Simulation summary

* InAlN2 (R3m), neutral Al vacancy, 28-atom cell, from the pure elements: DFT (r2SCAN) (remark: doubtful: it includes the strain energy of another functional's geometry) E_f 8.45 eV
* Al2CoNi (Pmma), Co(Ni)^0 defect, 32-atom supercell, referenced to the pure elements: DFT-PBEsol E_f 0.17 eV
* L12 PdAu3 (Pm-3m), neutral Au interstitial, 32-atom cell, Pd-rich: DFT (r2SCAN) (remark: doubtful: it includes the strain energy of another functional's geometry) E_f 3.27 eV
* AgGaO6Sn2 (R3), Sn(i)^0 defect, 40-atom supercell, referenced to the pure elements: DFT-PBEsol (remark: doubtful: it includes the strain energy of another functional's geometry) E_f 2.65 eV
* silicon carbide (SiC) (Imm2), V(Si)^0 defect, (110) biaxial strain ε = +2.25%, 32-atom cell, Si-rich limit: PET-OMat-S (machine-learned potential) E_f 7.63 eV
* LuScSi2O7 (C2), neutral O vacancy (site 4 of 4), 33-atom cell, from the pure elements: DFT-PBEsol E_f 5.94 eV
* Al2GaInO6 (R3), V(In)^0 defect, 40-atom supercell, referenced to the pure elements: MACE-MPA-0+D3(BJ) (machine-learned potential) E_f 7.83 eV
* Al4CoNiRu2 (R-3m), Co(Ni)^0 defect, 32-atom supercell, referenced to the pure elements: PET-OMat-S (machine-learned potential) E_f 0.23 eV
* Al3As2Sb (P3m1), Al(i)^0 defect, 24-atom supercell, referenced to the pure elements: PBE+D3(BJ) (remark: doubtful: it includes the strain energy of another functional's geometry) E_f 2.41 eV
* ZnCr2Se4 (Fd-3m), neutral Cr vacancy, 28-atom cell, from the pure elements: DFT (LDA) (remark: doubtful: it includes the strain energy of another functional's geometry) E_f 2.80 eV
* O8PbSn3 (Cmmm), V(Sn)^0 defect (site 1 of 2), 24-atom supercell, referenced to the pure elements: r2SCAN+D3(BJ) (remark: doubtful: it includes the strain energy of another functional's geometry) E_f 13.28 eV
* Ga2AsSb (P3m1), neutral Sb-on-Ga antisite (next to 1 As and 3 Sb), 36-atom cell, from the pure elements: MACE-MPA-0 (machine-learned potential) E_f 1.22 eV